| Crystal | System | Theory | Remark | E_slab+ads − E_slab − E_ads,free [eV] |
|---|---|---|---|---|
| HF/fluorinated α-Al₂O₃(0001) (15.3 bridging F nm⁻²) | coverage 0.73 per nm², intact | RPBE-D3//r2SCAN+rVV10 | not checked against measurements | -0.14 |
| benzene adsorbed on dried amorphous SiO2, with strained, exposed Si and 1.4 free OH per nm² | coverage 0.69 per nm², intact | RPBE-D3//r2SCAN+rVV10 | the same calculation in r2SCAN+rVV10 missed its lab check; one small patch, and a learned potential made the glass; the surface is metastable, as it has a lower form | -0.68 |
| trimethylaluminium on clean W(110) | coverage 0.88 per nm², intact | r2SCAN+rVV10 | this method missed its lab check; counts from the monomer, though the vapour can be largely dimers; at best metastable, as a reacted form is lower in r2SCAN+rVV10 | -2.25 |
| benzotriazole adsorbed on hydroxylated monoclinic HfO2(-111), with 2.3 terminal OH and 2.3 bridging OH per nm² | coverage 0.76 per nm², intact | HSE06-D3//r2SCAN+rVV10 | not checked against measurements | -1.77 |